CeNpN2Te [I4mm]; r2SCAN shifted to the HSE06 gap; refractive index at long wavelengths: 3.57; electronic permittivity: 12.7; refractive index at 589 nm: 3.40; birefringence at long wavelengths: 0.356; birefringence at 589 nm: 0.317; onset of direct absorption at 1 per μm: 1.39 eV
Ni₁₄RuCu intermetallic [Amm2]; DFT-r2SCAN; nearest neighbours (Ni–Ni): 2.46 Å; nearest neighbours (Ni–Cu): 2.47 Å; nearest neighbours (Ni–Ru): 2.48 Å
Ba₂Gd₂Si₄O₁₃ [C2/c]; DFT-r2SCAN; elastic constant (C46): -7.5 GPa
cadmium zinc fluoride CdZnF₅ [C2/c]; DFT-r2SCAN; volume: 14 Å³ per atom